We ran r2SCAN meta-GGA on La2Al3In (space group #25) and found that its DOS within ~0.2 eV of E_F is 0.476 states/eV per atom.

When an atomically thin sheet of BiSb3Te6 is calculated with HSE06@PBE, the valence band maximum below the vacuum level is 5.19 eV.

When MgZnTe2 (space group P3m1) (on the lattice of CdZnTe2) is calculated with PBE+D3, the calculated band gap E_g is 1.39 eV.

When Rb3PBr6 (space group Fm-3m) is calculated with SevenNet-0 (machine-learned potential), the atomic volume is 39.3 Å³/atom.